BMe3 adsorbed on Si(100)-(2×1), with one H on each dimer atom, adsorbed as the whole molecule, 0.85 per square nanometre; r²SCAN+rVV10; minimum non-bonding separation of adsorbate B from surface H 2.47 angstrom; largest change in carbon-hydrogen bond length on adsorption 0.010 angstrom